Computed values

ordered Hg$_{0.25}$Zn$_{0.75}$Se (P$\bar{4}$3m, no. 215), temperature: 300, grain: 50, mass of: Hg, mass: 65.4; Boltzmann equation in r2SCAN+rVV10, with Hg's mass set to 65.4; mean LTC at 300 K and 50 nm grain size from BTE calculations with the r2SCAN meta-GGA after changing one element's atomic mass: 2.49 W/m-K